Computed values

Within HSE06 ΔSCF on r²SCAN geometries, an aluminum atom occupying a zinc lattice site neighboring a copper atom occupying a zinc lattice site in wurtzite OZn (P6_3mc, #186) (charge 0, atom: O with 1 Al at 1.80 Å and 3 Zn at 2.02 to 2.03 Å, 1.8 Å from the defect) (remark: such values missed their lab check) is found to have a core-level O 1s binding-energy shift (relative to the perfect crystal) of 0.67 eV.
An O atom (neighbours Ga at 1.83 Å (which has 4 O), Ga at 1.88 Å (4 O), Ga at 1.99 Å (6 O); 2.36 Å from the defect) at interstitial H (charge -1; as H on metal; nearest metals Zn at 1.6 Å, Ga at 1.7 Å, Ga at 3.0 Å, Ga at 3.1 Å and Ga at 3.6 Å) in a-GaZnO (Ga:Zn = 5:1) was studied in r²SCAN ΔSCF (remark: not checked against measurements; a learned potential made the glass; usually not the lowest form at this charge; without the cell's charged background, about 0.2 eV higher per unit of positive charge), where its core-level O 1s binding-energy shift (relative to its element's mean in the defect-free film) equals -0.42 eV.
An O atom (neighbours Ga at 1.83 Å (which has 5 O), Zn at 1.92 Å (4 O), Zn at 1.93 Å (3 O); 2.93 Å from the defect) at an O vacancy (charge 0; the missing O was bonded to 1 Ga and 3 Zn; nearest metals Zn at 1.4 Å, Zn at 1.8 Å, Zn at 1.8 Å, Ga at 3.2 Å and Zn at 3.2 Å) in a-GaZnO (Ga:Zn = 1:2) was studied in LAK ΔSCF on r²SCAN geometries (remark: not checked against measurements; a learned potential made the glass; includes a lasting rearrangement of the glass), where its core-level O 1s binding-energy shift (relative to its element's mean in the defect-free film) equals 0.01 eV.
An O atom (neighbours Ga at 1.84 Å (which has 4 O), Ga at 1.84 Å (4 O), Ga at 1.89 Å (5 O)) in a-InGaO (In:Ga = 1:2) (pristine structure from quench run 3) was studied in HSE06 ΔSCF on r²SCAN geometries (remark: not checked against measurements; a learned potential made the glass), where its core-level O 1s binding-energy shift (relative to its element's mean in the defect-free film) equals 1.14 eV.
Within PBEsol ΔSCF on HSE06 geometries, an O atom (bonded to 1 H at 0.96 Å, 1 In at 2.23 Å and 2 Hf at 2.42 to 2.43 Å; bonded to the added H; 0.6 Å into the amorphous InGaZnO4 from the interface) at interstitial H (charge +1; 1.0 Å into the amorphous InGaZnO4 from the interface) in a stack of a-HfO2-coated a-InGaZnO4 (remark: atoms' shifts narrowly missed their lab check; one small model of the interface) is found to have a core-level O 1s binding-energy shift (relative to the same atom without the defect) of 2.20 eV, an initial-state part of the O 1s shift (relative to the same atom without the defect) of 1.47 eV and a final-state (screening) part of the O 1s shift (relative to the same atom without the defect) of 0.73 eV.
Within HSE06 ΔSCF on r²SCAN+rVV10 geometries, an O atom (in C4H10AlO; bonded to C and Al; accepting 2 H bonds from O) of the adsorbed product of the step O-H* + AlMe2(OiPr) → O-AlMe(OiPr)* + CH4 on amorphous SiO2 with 4.1 OH per nm² (coverage 0.69 per nm²) (remark: not checked against measurements; one small patch, and a learned potential made the glass; the surface is metastable, as it has a lower form; the product may have lower forms) is found to have a core-level O 1s binding-energy shift (relative to O bonded to C and Al in gaseous AlMe2(OiPr)) of 0.29 eV.
An O atom (neighbours Ga at 1.88 Å (which has 4 O), Ga at 2.01 Å (5 O), In at 2.13 Å (5 O), In at 2.45 Å (5 O); 3.39 Å from the defect) at an O vacancy (charge 0; the missing O was bonded to 1 In, 1 Ga and 2 Zn; nearest metals In at 1.7 Å, Zn at 1.9 Å, Zn at 2.2 Å, Ga at 2.6 Å and In at 3.6 Å) in amorphous In-Ga-Zn oxide (In:Ga:Zn = 3:2:1) was studied in LAK ΔSCF on r²SCAN geometries (remark: not checked against measurements; a learned potential made the glass; includes a lasting rearrangement of the glass), where its core-level O 1s binding-energy shift (relative to its element's mean in the defect-free film) equals 0.83 eV.
An O atom (bonded to N and Si of the surface) of adsorbed atomic O on β-Si3N4 (10-10) facet functionalized with NH2 at 4.5/nm² and NH at 4.5/nm² (θ = 0.76 nm⁻²) was studied in PBEsol ΔSCF on r²SCAN+rVV10 geometries (remark: not checked against measurements; at best metastable, as a reacted form is lower; a bond of the surface opens; less sure, as electrons probably drifted into a level that the hole pulls down), where its core-level O 1s binding-energy shift (relative to O bonded to 2 H in gaseous H2O) equals -3.42 eV.